DFT results

DD-RSH-CAM run on Ca2 Ge7 O16 (space group P-4b2, no. 117), interstitial H (H_i) finished: (-/+) transition level above the valence band = 5.82 eV, (-/+) transition level below the conduction band = 1.52 eV
DFT-r2SCAN run on CaMoO3 (space group Pnma), (100) surface, ending in 2 O over Ca finished: E_vac − EF = 3.71 eV
DFT-HSE06 run on Bi2 O6 Sr1 (space group P-31m, no. 162), missing O atom (VO) finished: (+/2+) double donor level above the valence band = 1.76 eV, (+/2+) double donor level below the conduction band = 1.01 eV, (0/+) donor level above the valence band = 2.14 eV, (0/+) donor level below the conduction band = 0.63 eV, (-/0) acceptor level above the valence band = 2.70 eV, (-/0) acceptor level below the conduction band = 0.07 eV
r2SCAN with HSE06 band edges run on RbTmO2 (space group R-3m), Tm vacancy (remark: 4f levels left out) finished: (3-/2-) triple acceptor level above the valence band = 2.08 eV, (3-/2-) triple acceptor level below the conduction band = 3.07 eV
DFT-HSE06 run on Ba1 F6 Mn2(11-20) surface (space group P-31m, no. 162), terminated by 2 F over F, from the bulk band edges finished: conduction band minimum below the vacuum level = 1.74 eV
DFT-r2SCAN run on Ba2 F1 In1 O3(001) surface (space group P4/nmm, no. 129), terminated by F over Ba finished: outward displacement of the outermost F atoms relative to the slab centre = -0.13 Å
r2SCAN with HSE06 band edges run on Ag5 S4 Sb1 (space group Cmc21, no. 36), Sb-on-S antisite (SbS), site 4a at 0 0.48 0.97, in the growth that favours it most finished: defect formation energy at the valence band maximum (q = +1) = 1.57 eV, defect formation energy at the valence band maximum (q = 0) = 1.76 eV, defect formation energy at the valence band maximum (q = -1) = 2.16 eV
r2SCAN with HSE06 band edges run on C2 Cs2 Pt1 (space group P-3m1, no. 164), missing Cs atom (VCs) finished: (-/0) acceptor level above the valence band = 0.05 eV, (-/0) acceptor level below the conduction band = 1.88 eV
DD-RSH-CAM run on cubic Sc2O3 (space group Ia-3, no. 206), C replacing O (CO) finished: (3+/4+) transition level above the valence band = 3.53 eV, (3+/4+) transition level below the conduction band = 3.76 eV, (2+/3+) triple donor level above the valence band = 3.60 eV, (2+/3+) triple donor level below the conduction band = 3.68 eV, (+/2+) double donor level above the valence band = 4.00 eV, (+/2+) double donor level below the conduction band = 3.29 eV
DFT-HSE06 run on Mg2 O4 Si1 (space group Cmc21, no. 36), Ho replacing Mg (HoMg), site 4a at 0 0.11 0 (remark: 4f levels left out) finished: (-/+) transition level above the valence band = 5.70 eV, (-/+) transition level below the conduction band = 1.04 eV
DFT-r2SCAN run on Al1 Co1 La3 S7(10-10) surface (space group P63, no. 173), terminated by S over 2 Co, from the bulk band edges finished: conduction band minimum below the vacuum level = 5.37 eV
r2SCAN+rVV10 with HSE06 band edges run on BaYCuSe3 (space group Cmcm), Y on Cu's site, in the growth that favours it most (remark: further charges may be stable) finished: formation energy ΔEf with the Fermi level at the center of the bandgap = 2.62 eV
DFT-r2SCAN run on Co1 In5 Sm1(001) surface (space group P4/mmm, no. 123), terminated by 2 In over Co finished: E_vac − EF = 4.03 eV
DFT-r2SCAN run on Ir1 O2 (space group P42/mnm, no. 136), dilute Ti replacing Ir (TiIr) finished: ΔH_sol at saturation = 0.49 eV, solute relaxation volume = -0.5 Å³ per solute atom
r2SCAN+rVV10 run on gamma-In2Se3(10-10) surface, terminated by Se over In2Se3, from the bulk band edges finished: conduction band minimum below the vacuum level = 4.54 eV; vs measured: In2Se3 (α): electron affinity 3.6 eV (nanostructure, 57 nm thick nanosheet)
DFT-HSE06 run on Ge1 O2 (space group P42/mnm, no. 136), vacancy-assisted diffusion of substitutional Ti on Ge sites, rutile, 4- charge state finished: [0 0 1] migration barrier = 3.52 eV, maximum saddle-point energy of jumps in which the solute moves = 3.54 eV
r2SCAN with HSE06 band edges run on O4 Sc1 V1 (space group Cmcm, no. 63), vanadium-on-Sc antisite, in the growth that favours it most (remark: further charges may be stable) finished: defect formation energy at the valence band maximum (q = +2) = -4.01 eV, defect formation energy at the valence band maximum (q = +1) = -2.35 eV, defect formation energy at the valence band maximum (q = 0) = 0.31 eV, defect formation energy at the valence band maximum (q = -1) = 4.00 eV
r2SCAN with HSE06 band edges run on chalcopyrite Ga2AsP (space group I-42d), As on Ga's site finished: zero-phonon line energy E_ZPL for capture of an electron by the defect with charge +1 = 1.15 eV, E_rel (e⁻ capture at q = +1) = 0.20 eV, average phonon energy for electron capture in charge state +1 = 31 meV, lower bound on the Huang–Rhys factor S for electron capture in charge state +1 = 6.4, classical nonradiative multiphonon (NMP) barrier for electron capture in charge state +1 = 1.13 eV, emission maximum assuming radiative electron capture by a center of charge +1 = 0.95 eV
r2SCAN with HSE06 band edges run on Ag1 Al1 Cd2 O4 (space group I-42m, no. 121), Si replacing Al (SiAl) finished: (0/+) donor level above the valence band = 1.34 eV, (0/+) donor level below the conduction band = 0.02 eV
r2SCAN with HSE06 band edges run on Mo2 Nd1 O8 Rb1 (space group Pbcn, no. 60), missing Nd atom (VNd) (remark: further charges may be stable) finished: full width at half maximum of the emission band at 300 K for electron capture at charge -2 = 0.80 eV
r2SCAN+rVV10 with HSE06 band edges run on chalcopyrite AgGaSe2, native Ag interstitial (Ag_i), in the growth that favours it most finished: formation energy ΔEf with the Fermi level at the center of the bandgap = 1.08 eV
DFT-r2SCAN run on YSi0.5Ga0.5 (space group Cmcm, no. 63), random solid solution finished: mean absolute spin magnetic moment within Y atomic spheres = 0.07 μ_B
DFT-r2SCAN run on Mn1 Si2 Sm1(010) surface (space group Cmcm, no. 63), terminated by Si over Sm finished: E_vac − EF = 4.77 eV
r2SCAN with HSE06 band edges run on O2 Te1 Y2 (space group I4/mmm, no. 139), N replacing Te (NTe), in the growth that favours it most finished: formation energy ΔEf with the Fermi level at the center of the bandgap = 2.15 eV